## Cl2 adsorbed on the bare (111) facet of Cu, coverage 1.14 per nm², reacted: split into 2 × Cl (on Cu), 1 Cl-Cl bond opened
r²SCAN+rVV10 results
shortest bond from adsorbate Cl to surface Cu: 2.35 Å

## Cl2 adsorbed on the clean Cu2O(111) surface, coverage 0.81 per nm², reacted: split into 2 × Cl (on Cu), 1 Cl-Cl bond opened
r²SCAN+rVV10 results
remark: the gap nearly closes, so it's sensitive to the cell and method; distant slab atoms move, so it may depend on the cell's size; the surface is metastable, as it has a lower form
shortest bond from adsorbate Cl to surface Cu: 2.11 Å